* Ni5 Sb1 Ti1 in No. 123, in the TiPd₅Sb lattice: PBEsol theoretical band gap 0.0 eV
* RuPdSi2 in Pmc21: PET-OMat-S (machine-learned potential) mean atomic volume 14 Å^3/atom